Relaxed structures from a DFT study of P on B's site at the As core of the 30° Shockley partial in BAs (F-43m)

They can include metastable forms and reference structures, such as a clean host or a free molecule. Learned potentials proposed many of the starting structures, and made any amorphous part.

The defect in the dipole's cell (As288B287P), relaxed in r2SCAN:
576
Lattice="18.0959 -16.6167 0.8433 17.1672 16.6167 -0.6945 0 0 13.5337" pbc="T T T"
As 10.551 7.943 -0.256
B 10.548 5.844 -0.214
B 12.528 8.631 -0.159
B 24.259 8.641 -0.213
As 14.533 5.176 -0.095
As 20.405 5.179 -0.087
B 16.49 5.865 -0.079
B 22.341 5.878 -0.136
As 16.467 7.936 -0.098
As 22.321 7.939 -0.147
B 18.422 8.624 -0.098
As 12.544 10.716 -0.144
As 18.423 10.694 -0.079
B 14.522 11.396 -0.084
B 20.374 11.38 -0.101
As 20.392 13.449 -0.053
As 12.634 2.399 -0.038
As 18.523 2.413 -0.006
B 14.588 3.105 -0.026
B 20.454 3.111 -0.039
As 14.568 13.471 -0.021
B 16.542 14.166 -0.001
As 16.673 -0.353 0.103
B 12.803 0.33 0.105
B 18.601 0.341 0.078
As 14.827 -3.121 0.208
B 22.658 -2.408 0.226
As 10.908 -0.394 0.173
B 10.941 -2.475 0.269
As 24.706 -5.854 0.378
B 9.05 -5.294 0.404
As 9.048 -3.272 0.403
As 26.687 -3.021 0.423
As 7.09 -5.932 0.495
B 26.68 -5.135 0.474
B 5.162 -2.482 0.59
As 5.189 -0.388 0.7
B 28.706 -2.377 0.773
B 3.308 0.35 0.788
As 3.421 2.44 0.914
B 5.348 3.131 0.921
As 34.764 -0.356 0.956
B 32.849 0.351 1.008
As 5.539 5.195 1.109
As 28.85 -0.297 1.151
B 29.11 3.185 1.29
As 29.135 5.234 1.319
B 7.545 5.848 1.299
B 25.253 5.915 1.442
As 25.24 7.964 1.449
B 9.562 8.651 1.398
As 9.678 2.331 1.498
As 27.179 2.523 1.485
As 11.571 5.166 1.517
As 23.325 5.196 1.542
B 11.626 3.093 1.633
B 23.365 3.129 1.585
As 17.48 5.175 1.621
B 13.539 5.863 1.578
B 19.425 5.867 1.605
As 13.52 7.942 1.551
As 19.401 7.934 1.59
B 15.486 8.629 1.59
B 21.346 8.624 1.556
As 15.494 10.704 1.609
As 21.342 10.686 1.572
B 17.457 11.393 1.623
B 21.538 0.349 1.734
As 15.598 2.412 1.683
As 21.442 2.421 1.652
B 17.537 3.105 1.672
As 17.495 13.467 1.68
B 19.452 14.161 1.667
As 15.774 -14.174 1.84
B 17.725 -13.474 1.819
As 8.066 -0.538 1.754
As 13.759 -0.361 1.825
As 19.607 -0.349 1.769
As 25.398 -0.296 1.755
B 9.903 0.292 1.843
B 15.689 0.341 1.787
As 17.783 -11.402 1.89
B 19.743 -10.71 1.901
As 19.769 -8.635 1.937
B 15.862 -7.944 1.94
As 15.851 -5.877 1.935
B 17.797 -5.184 1.922
As 17.756 -3.114 1.879
B 13.844 -2.432 1.898
B 19.7 -2.421 1.874
B 13.909 -10.698 1.951
As 13.917 -8.636 1.973
B 21.733 -7.946 1.978
As 21.733 -5.869 1.969
B 11.947 -5.21 1.995
B 23.697 -5.174 2.035
As 11.919 -3.144 1.961
As 23.667 -3.094 1.967
B 25.62 -2.36 2.023
As 25.679 -8.66 2.137
B 10.023 -7.976 2.077
As 10.016 -5.926 2.086
B 8.061 -2.551 2.082
As 27.675 -5.861 2.212
B 6.118 -5.249 2.209
As 6.123 -3.196 2.241
B 27.166 0.57 2.172
B 6.261 0.316 2.35
B 29.663 -5.198 2.379
As 29.703 -3.116 2.45
B 31.707 -2.443 2.522
As 2.372 -0.361 2.481
B 0.453 0.348 2.534
As 6.235 2.384 2.54
As 31.898 -0.356 2.687
B 30.023 0.348 2.77
As 30.073 2.452 2.922
B 28.166 5.925 3.032
B 26.207 3.288 3.137
As 8.569 5.241 3.06
As 26.207 5.292 3.131
As 10.559 7.951 3.133
B 10.58 5.844 3.179
B 22.348 5.877 3.246
As 22.325 7.94 3.235
B 12.537 8.636 3.229
B 24.268 8.632 3.17
As 12.544 10.722 3.244
As 24.328 2.458 3.28
P 8.442 2.893 3.338
B 20.461 3.109 3.342
As 14.543 5.176 3.289
As 20.41 5.179 3.295
B 16.496 5.868 3.303
As 16.472 7.939 3.285
B 18.427 8.628 3.285
As 18.431 10.7 3.304
B 14.521 11.399 3.304
B 20.384 11.389 3.282
As 20.416 13.461 3.33
B 24.363 0.367 3.394
As 12.674 2.403 3.363
As 18.529 2.414 3.375
B 14.614 3.102 3.355
As 14.562 13.475 3.37
B 16.536 14.167 3.39
As 18.67 -14.176 3.502
B 20.633 -13.478 3.508
As 16.692 -0.352 3.482
As 22.48 -0.337 3.464
B 12.761 0.331 3.508
B 18.624 0.343 3.456
B 14.838 -13.465 3.564
As 14.873 -11.396 3.621
As 20.71 -11.405 3.593
B 16.821 -10.706 3.597
As 16.837 -8.635 3.626
B 18.79 -7.945 3.628
As 18.782 -5.874 3.622
B 14.871 -5.189 3.628
B 20.736 -5.184 3.643
As 14.833 -3.122 3.589
As 20.696 -3.113 3.591
B 16.768 -2.423 3.561
B 22.643 -2.408 3.613
As 10.828 -0.395 3.589
B 22.686 -10.718 3.65
As 11.003 -8.648 3.743
As 22.719 -8.637 3.686
B 12.944 -7.95 3.678
As 12.933 -5.889 3.673
B 10.934 -2.46 3.656
B 24.696 -7.953 3.796
As 24.708 -5.856 3.762
B 9.029 -5.23 3.79
As 9.017 -3.161 3.789
As 26.701 -3.035 3.8
As 7.091 -5.927 3.878
B 26.686 -5.142 3.855
B 5.205 -2.474 3.979
B 27.228 0.565 3.996
B 28.734 -2.394 4.135
As 5.332 -0.388 4.075
B 3.402 0.341 4.162
As 3.514 2.429 4.346
As 34.741 -0.356 4.368
As 28.984 -0.32 4.412
B 32.82 0.35 4.422
B 5.49 3.1 4.369
As 5.579 5.183 4.499
B 29.128 3.194 4.64
As 27.211 2.515 4.715
As 29.141 5.239 4.692
B 7.566 5.86 4.719
B 9.566 8.659 4.787
As 11.607 5.164 4.922
As 23.322 5.198 4.934
B 25.251 5.919 4.854
As 13.532 7.946 4.936
As 25.24 7.966 4.852
B 21.347 8.625 4.939
As 25.526 -0.281 5.014
As 21.437 2.422 5.045
B 23.358 3.131 4.976
As 17.484 5.177 5.004
B 13.558 5.872 4.964
B 19.428 5.868 4.987
As 19.402 7.936 4.972
B 15.494 8.633 4.973
As 15.501 10.705 4.992
As 21.344 10.687 4.957
B 17.463 11.394 5.005
B 19.462 14.163 5.045
B 21.518 0.349 5.143
As 9.953 2.309 5.144
As 15.611 2.413 5.074
B 11.798 3.095 5.084
B 17.545 3.106 5.058
As 17.503 13.467 5.06
As 15.771 -14.174 5.235
B 17.727 -13.473 5.218
As 13.784 -0.363 5.193
As 19.596 -0.349 5.173
B 15.706 0.341 5.159
As 17.784 -11.401 5.279
B 13.913 -10.694 5.331
B 19.746 -10.709 5.291
As 19.771 -8.634 5.323
B 15.863 -7.942 5.325
As 15.85 -5.876 5.32
B 17.796 -5.184 5.307
As 11.926 -3.148 5.339
As 17.754 -3.114 5.265
As 23.68 -3.082 5.345
B 13.851 -2.435 5.277
B 19.697 -2.42 5.262
B 9.894 0.27 5.331
As 13.919 -8.634 5.356
B 10.023 -7.977 5.449
B 21.737 -7.945 5.366
As 10.019 -5.929 5.449
As 21.737 -5.866 5.353
B 11.951 -5.213 5.372
B 23.704 -5.167 5.417
B 25.645 -2.347 5.387
As 25.687 -8.654 5.529
B 8.06 -2.546 5.548
As 27.674 -5.855 5.599
B 6.12 -5.25 5.597
As 6.127 -3.198 5.642
B 29.658 -5.189 5.769
As 29.691 -3.103 5.845
As 2.407 -0.36 5.844
B 6.257 0.342 5.811
B 31.688 -2.435 5.914
As 8.068 -0.537 5.909
B 0.489 0.35 5.901
As 31.801 -0.343 6.103
As 6.571 2.403 6.053
B 29.852 0.382 6.193
As 30.023 2.465 6.311
As 8.599 5.13 6.447
B 28.171 5.913 6.413
B 8.656 3.02 6.529
B 26.267 3.118 6.508
As 26.241 5.202 6.506
As 10.562 7.95 6.512
B 10.572 5.854 6.555
B 22.342 5.879 6.631
As 22.322 7.94 6.619
B 12.537 8.637 6.608
B 24.261 8.642 6.554
As 12.549 10.72 6.623
B 24.514 0.38 6.741
As 24.349 2.441 6.655
B 20.456 3.111 6.73
As 14.557 5.179 6.681
As 20.406 5.18 6.681
B 16.504 5.872 6.691
As 16.476 7.942 6.671
B 18.429 8.63 6.67
As 18.43 10.7 6.688
B 14.525 11.399 6.682
B 20.382 11.388 6.666
As 14.57 13.473 6.746
As 20.406 13.459 6.715
As 22.562 -0.338 6.824
B 18.604 0.342 6.846
As 12.748 2.406 6.78
As 18.526 2.414 6.765
B 14.663 3.108 6.774
B 16.544 14.167 6.766
As 18.694 -14.176 6.886
B 20.663 -13.478 6.898
B 16.764 -2.424 6.947
As 16.677 -0.353 6.872
B 12.839 0.327 6.885
B 14.814 -13.471 6.951
As 14.864 -11.399 7.006
As 20.725 -11.405 6.976
B 16.817 -10.707 6.982
B 22.705 -10.727 7.035
As 16.836 -8.636 7.01
B 18.791 -7.945 7.012
As 18.784 -5.872 7.005
B 14.866 -5.19 7.013
B 20.74 -5.181 7.026
As 14.829 -3.122 6.976
As 20.703 -3.108 6.973
B 22.657 -2.408 6.993
As 10.952 -0.421 6.974
As 10.997 -8.648 7.126
As 22.727 -8.642 7.07
B 12.94 -7.952 7.062
As 12.927 -5.891 7.059
As 24.707 -5.853 7.148
B 10.963 -2.491 7.051
B 24.7 -7.949 7.183
B 9.055 -5.297 7.169
B 26.681 -5.133 7.241
As 9.062 -3.277 7.169
As 26.686 -3.02 7.19
As 7.094 -5.931 7.262
B 5.182 -2.465 7.361
B 28.706 -2.376 7.54
As 5.237 -0.36 7.476
B 3.347 0.354 7.566
As 34.767 -0.356 7.724
As 3.553 2.437 7.727
B 32.851 0.352 7.775
B 5.577 3.111 7.771
As 28.848 -0.296 7.917
As 5.598 5.187 7.891
B 29.105 3.186 8.055
As 29.133 5.235 8.085
B 7.586 5.849 8.079
B 25.253 5.915 8.209
As 25.24 7.963 8.216
B 9.568 8.659 8.164
As 9.681 2.359 8.315
As 27.176 2.523 8.25
As 11.581 5.168 8.287
As 23.325 5.196 8.309
B 13.544 5.867 8.344
As 13.524 7.945 8.318
B 21.348 8.625 8.324
As 21.345 10.687 8.339
As 21.443 2.422 8.421
B 11.646 3.089 8.381
B 23.365 3.129 8.353
As 17.486 5.177 8.393
B 19.429 5.869 8.375
As 19.403 7.936 8.358
B 15.489 8.632 8.357
As 15.497 10.706 8.376
B 17.46 11.395 8.39
As 17.497 13.468 8.446
B 19.456 14.164 8.431
As 8.099 -0.561 8.512
As 19.608 -0.349 8.538
As 25.397 -0.296 8.521
B 21.539 0.35 8.502
As 15.626 2.412 8.476
B 17.555 3.106 8.457
As 15.779 -14.173 8.609
B 17.734 -13.473 8.592
As 17.757 -3.114 8.647
B 19.701 -2.42 8.642
As 13.775 -0.366 8.603
B 9.918 0.303 8.604
B 15.702 0.34 8.563
As 17.788 -11.401 8.659
B 13.907 -10.697 8.717
B 19.752 -10.71 8.671
As 13.916 -8.635 8.74
As 19.773 -8.636 8.705
B 15.861 -7.943 8.707
B 21.738 -7.949 8.747
As 15.85 -5.876 8.702
As 21.735 -5.871 8.736
B 17.796 -5.183 8.689
As 11.928 -3.156 8.738
As 23.667 -3.093 8.735
B 13.851 -2.437 8.671
B 10.023 -7.977 8.844
B 11.952 -5.217 8.768
B 23.698 -5.173 8.803
B 8.073 -2.566 8.848
B 25.62 -2.359 8.79
As 25.697 -8.665 8.905
As 10.018 -5.928 8.854
B 27.164 0.571 8.938
As 27.678 -5.857 8.978
B 6.12 -5.249 8.976
As 6.131 -3.196 9.008
B 29.664 -5.195 9.146
As 29.704 -3.114 9.216
As 2.382 -0.358 9.243
B 6.344 0.32 9.153
B 31.706 -2.442 9.288
B 0.46 0.349 9.297
As 31.896 -0.356 9.452
B 30.021 0.348 9.535
As 6.555 2.389 9.485
As 30.068 2.453 9.684
As 8.58 5.133 9.828
B 28.165 5.925 9.8
B 8.58 3.024 9.885
B 26.207 3.288 9.904
As 26.206 5.292 9.898
B 10.558 5.85 9.934
As 10.555 7.948 9.894
B 24.268 8.63 9.937
As 24.328 2.458 10.048
B 22.349 5.876 10.015
As 22.325 7.939 10.003
B 12.53 8.635 9.993
As 12.543 10.721 10.01
B 20.383 11.387 10.048
As 12.637 2.4 10.119
B 14.593 3.102 10.129
B 20.467 3.109 10.116
As 14.535 5.175 10.058
As 20.412 5.178 10.065
B 16.491 5.866 10.073
As 16.469 7.938 10.053
B 18.425 8.627 10.053
As 18.429 10.698 10.07
B 14.519 11.398 10.07
As 14.561 13.474 10.135
As 20.414 13.459 10.094
As 22.481 -0.337 10.232
B 18.627 0.343 10.227
B 24.364 0.368 10.161
As 18.538 2.414 10.152
B 16.534 14.166 10.154
As 18.69 -14.176 10.263
B 14.83 -13.463 10.324
B 20.672 -13.477 10.273
B 16.771 -2.424 10.331
As 10.817 -0.396 10.349
As 16.696 -0.353 10.255
B 12.752 0.33 10.275
As 14.87 -11.395 10.385
As 20.726 -11.404 10.358
B 16.819 -10.703 10.36
B 22.705 -10.724 10.416
As 16.836 -8.634 10.391
B 12.944 -7.952 10.447
B 18.789 -7.943 10.392
As 12.934 -5.893 10.444
As 18.782 -5.872 10.388
B 14.872 -5.191 10.398
B 20.736 -5.183 10.408
As 14.836 -3.124 10.361
As 20.696 -3.112 10.358
B 10.931 -2.462 10.425
B 22.643 -2.407 10.38
As 11.003 -8.648 10.511
As 22.728 -8.64 10.452
As 24.711 -5.857 10.528
B 24.704 -7.955 10.559
As 7.09 -5.93 10.646
B 9.028 -5.235 10.56
B 26.688 -5.14 10.621
As 9.015 -3.168 10.561
As 26.702 -3.034 10.567
B 5.203 -2.477 10.742
As 5.333 -0.39 10.84
B 27.228 0.566 10.762
B 28.734 -2.394 10.902
B 3.402 0.341 10.924
As 34.738 -0.357 11.128
As 3.531 2.43 11.108
As 28.984 -0.32 11.178
B 32.817 0.35 11.184
B 5.534 3.107 11.161
As 5.585 5.189 11.274
B 29.127 3.194 11.406
As 27.21 2.515 11.481
As 29.141 5.239 11.458
B 7.572 5.85 11.463
B 9.563 8.657 11.549
B 25.252 5.918 11.622
As 25.24 7.965 11.619
As 9.612 2.351 11.693
B 23.361 3.131 11.745
As 11.56 5.161 11.668
As 23.323 5.197 11.702
B 13.53 5.859 11.727
As 13.517 7.938 11.7
As 19.399 7.932 11.74
B 15.484 8.626 11.739
B 21.344 8.621 11.706
As 21.338 10.681 11.723
As 25.527 -0.281 11.781
As 15.591 2.412 11.837
As 21.442 2.422 11.814
B 11.595 3.08 11.759
B 17.534 3.105 11.827
As 17.479 5.175 11.772
B 19.424 5.866 11.755
As 15.495 10.7 11.758
B 17.458 11.39 11.771
As 17.497 13.463 11.824
B 19.454 14.158 11.808
As 19.598 -0.35 11.942
B 15.698 0.34 11.926
B 21.52 0.349 11.912
As 15.762 -14.173 11.989
B 17.711 -13.472 11.964
As 17.78 -11.4 12.038
B 19.742 -10.704 12.047
As 17.756 -3.115 12.034
B 13.846 -2.433 12.045
B 19.698 -2.421 12.029
As 13.773 -0.361 11.958
B 9.798 0.297 12.039
B 13.912 -10.694 12.097
As 13.919 -8.635 12.124
As 19.77 -8.631 12.084
B 15.863 -7.943 12.091
B 21.736 -7.941 12.125
As 15.851 -5.877 12.088
As 21.737 -5.864 12.116
B 11.949 -5.212 12.141
B 17.796 -5.184 12.074
As 11.921 -3.146 12.105
As 23.681 -3.082 12.112
B 10.023 -7.977 12.218
As 10.017 -5.929 12.219
B 23.705 -5.167 12.181
B 25.646 -2.347 12.153
As 25.69 -8.665 12.288
B 8.04 -2.556 12.316
As 27.673 -5.857 12.365
B 6.113 -5.258 12.363
As 6.112 -3.21 12.406
B 29.656 -5.19 12.535
As 29.691 -3.104 12.612
As 2.391 -0.366 12.6
B 6.213 0.331 12.592
B 31.688 -2.435 12.681
As 8.024 -0.552 12.685
B 0.476 0.349 12.658
As 31.8 -0.343 12.868
As 6.467 2.399 12.876
B 29.851 0.382 12.959
As 30.023 2.464 13.076
As 8.562 5.134 13.213
B 28.172 5.912 13.181
B 8.519 3.033 13.272
B 26.27 3.118 13.276
As 26.242 5.202 13.274
As 24.352 2.441 13.423
B 24.515 0.38 13.508
As 18.658 -14.175 13.625
B 20.6 -13.473 13.622
As 22.564 -0.338 13.592
B 14.813 -13.471 13.714
As 20.706 -11.401 13.731
B 16.816 -10.708 13.745
As 20.704 -3.108 13.739
B 16.762 -2.424 13.713
As 14.864 -11.4 13.77
B 22.683 -10.711 13.788
As 16.836 -8.636 13.776
As 22.717 -8.633 13.829
B 12.94 -7.952 13.829
B 18.79 -7.944 13.777
As 12.926 -5.89 13.826
As 18.784 -5.873 13.771
B 14.866 -5.19 13.78
B 20.741 -5.181 13.791
As 10.997 -8.648 13.894
B 24.695 -7.952 13.938
